Computed values

Crystal	Method	Shortest Ru-Ru bond length at the adsorbate/surface interface [Å]	Shortest C–Ru bond length between adsorbate and surface [Å]	Shortest O–Ru bond length between adsorbate and surface [Å]	Length of the longest Ru-C bond within the adsorbed species [Å]	Longest carbon-carbon bond length in the adsorbate [Å]	Length of the longest C-O bond within the adsorbed species [Å]
Ru(CH2C(CH)CH2)(CO)3 adsorbed on the Ru(10-11) surface	rev-vdW-DF2	2.65	2.00	2.14	2.13	1.47	1.25